First-principles data

strontium lanthanum platinum arsenide (SrLaPt2As2) (P-3m1)
functional: r2SCAN
electronic DOS in a window of about ±0.2 eV centered on the Fermi energy: 0.235 states/eV per atom

zirconium niobium molybdenum sulfide (ZrNb2MoS8) (Pmm2)
functional: optB86b-vdW
remark: doubtful: a missing or small moment may come from starting with too little spin, or none
net spin moment: 0.00 μB/atom

SrPd3CuB (P6/mmm)
functional: HSE06
electronic DOS in a window of about ±0.4 eV centered on the Fermi energy: 0.235 states/eV per atom

Pb7Ge5O16 (Pm)
functional: PBEsol
atomic volume: 16.8 Å³/atom

Ti3Bi (Pm-3n), neutral Bi vacancy, 32-atom cell, Ti-rich
functional: r2SCAN
energy of formation: 3.40 eV

SnSi3C2Ge2 (Fmm2), neutral interstitial Li atom (Li_{i}), relative to the pure elements, supercell of 32 atoms
functional: SG4
remark: doubtful: it includes the strain energy of another functional's geometry
energy of formation: -0.30 eV

ZrTa5Nb4 (P4/mmm), (101) surface, 9.7 Å film
functional: HSE06
calculated energy band gap: 0.00 eV

AuAg4 intermetallic (R-3m), (10-11) surface, 4.9 Å thick
functional: HSE06
remark: doubtful
vacuum work function: 4.41 eV

Mg2LaCo9 intermetallic (C2/m), neutral Mg-site vacancy (V_{Mg}), 36 atoms per supercell
functional: PBEsol
electronic DOS in a window of about ±0.4 eV centered on the Fermi energy: 1.261 states/eV per atom
degree of spin polarisation around E_F: -65.68 %
net μ_spin per cell: 38.26 μ_B
largest on-site spin moment: 1.570 μ_B

LaO (lanthanum monoxide) (I-43m), (001) surface, 11.1 Å thick
functional: PBEsol
vacuum work function: 2.45 eV

TaMn4Cr intermetallic (Amm2)
functional: r2SCAN
remark: doubtful
net spin moment: 1.43 μB/atom

tantalum nickel silicide (TaNiSi) (P-62m)
functional: PBEsol
electronic DOS in a window of about ±0.4 eV centered on the Fermi energy: 0.677 states/eV per atom